Simulation summary

Compound, System, Functional, Remark, Result
gaseous InHCl2⁻, "doublet, anion of: dichlorohydridoindium", ωB97X-D3(BJ), -, Hirshfeld charge on In 0.10 e; Hirshfeld charge on H -0.19 e; Hirshfeld charge on each Cl atom -0.46 e; integrated spin density on the In atom (Hirshfeld partitioning) 0.72; integrated spin density on the H atom (Hirshfeld partitioning) 0.13; Hirshfeld spin population ρ_spin of each Cl 0.07
gaseous InMe2(nBu)⁺, "doublet, cation of: butyldimethylindium", ωB97X-D3(BJ), -, Hirshfeld charge on In 0.72 e; charge per CH3 ligand (Hirshfeld) -0.04 e; Hirshfeld charge on the butyl ligand 0.36 e; integrated spin density on the In atom (Hirshfeld partitioning) 0.14; Hirshfeld spin density on each methyl ligand 0.04; Hirshfeld spin population on the butyl ligand 0.78
gaseous InMe(tBu)⁻, "singlet, anion of: (tert-butyl)(methyl)indium", ωB97X-D3(BJ), -, Hirshfeld charge on In -0.11 e; Hirshfeld charge on the CH₃ ligand -0.40 e; Hirshfeld (stockholder) charge of the tertiary butyl group -0.49 e
gaseous InCl3⁺, "doublet, cation of: indium trichloride", ωB97X-D3(BJ), -, Hirshfeld charge on In 0.87 e; lowest Cl Hirshfeld atomic charge -0.04 e; most positive stockholder (Hirshfeld) charge of any Cl atom 0.09 e; integrated spin density on the In atom (Hirshfeld partitioning) 0.01; lowest integrated spin density on a single Cl atom (Hirshfeld partitioning) 0.00; maximum Hirshfeld spin population on a single Cl atom 0.50
gaseous InMe2(NSi2H6)⁻, "doublet, anion of: (disilylamido)dimethylindium", ωB97X-D3(BJ), -, Hirshfeld charge on In 0.23 e; charge per CH3 ligand (Hirshfeld) -0.31 e; Hirshfeld charge on the disilylamido ligand -0.61 e; integrated spin density on the In atom (Hirshfeld partitioning) 0.70; Hirshfeld spin density on each methyl ligand 0.11; Hirshfeld spin population on the disilylamido ligand 0.08
gaseous In(allyl)2⁺, "singlet, cation of: bis(allyl)indium", ωB97X-D3(BJ), -, Hirshfeld charge on In 0.81 e; least positive Hirshfeld charge on one allyl ligand 0.09 e; most positive Hirshfeld charge on one allyl ligand 0.10 e
gaseous InFCl, name: chlorofluoroindium, ωB97X-D3(BJ), -, Hirshfeld charge on In 0.61 e; Hirshfeld charge on F -0.36 e; Hirshfeld charge on Cl -0.25 e; integrated spin density on the In atom (Hirshfeld partitioning) 0.71; integrated spin density on the F atom (Hirshfeld partitioning) 0.11; integrated spin density on the Cl atom (Hirshfeld partitioning) 0.18
gaseous InHMe⁻, "singlet, anion of: hydrido(methyl)indium", ωB97X-D3(BJ), -, Hirshfeld charge on In -0.28 e; Hirshfeld charge of the lone H atom attached to the central In atom -0.29 e; Hirshfeld charge on the CH₃ ligand -0.43 e
gaseous InH(OMe)⁺, "singlet, cation of: hydrido(methoxo)indium", ωB97X-D3(BJ), -, Hirshfeld charge on In 1.08 e; Hirshfeld charge of the lone H atom attached to the central In atom 0.01 e; Hirshfeld charge of the OMe group -0.09 e
gaseous InCl3, name: indium trichloride, ωB97X-D3(BJ), -, Hirshfeld charge on In 0.67 e; Hirshfeld charge on each Cl atom -0.22 e
gaseous In(OMe)⁻, "doublet, anion of: methoxoindium", ωB97X-D3(BJ), more diffuse functions might bind the anion more, Hirshfeld charge on In -0.44 e; Hirshfeld charge of the OMe group -0.56 e; integrated spin density on the In atom (Hirshfeld partitioning) 0.92; OCH3 group spin population (Hirshfeld) 0.08
gaseous In(NHMe)3, name: tris(methylamido)indium, ωB97X-D3(BJ), -, Hirshfeld charge on In 0.67 e; Hirshfeld charge on each methylamido ligand -0.22 e